r²SCAN run on rutile (TiO2), titanium-site gold, charge -3, atom: Ti with 6 O at 1.82 to 2.01 Å, 3.6 Å from the defect finished: Ti Bader charge q (ground state) = 2.29 e, Bader charge difference Δq of Ti (defective minus pristine crystal) = -0.05 e